With r²SCAN+rVV10//rev-vdW-DF2, we obtain for the surface reaction N2O(ads) → N2(ads) + O(ads) on Cp-covered Ir(111) (1.9 Cp nm⁻²) (simulation cell of 1.61 nm² in the surface plane) (remark: the same calculation in rev-vdW-DF2 missed its lab check on clean surfaces' barriers; the layer rearranges into a lower form than its reference; the layer has a lower arrangement that the search missed; counts from the reactant's rearranged layer; the top may be too high, as its layer is in a higher form than the reactant's) an activation barrier from the adsorbed reactant of 0.15 eV.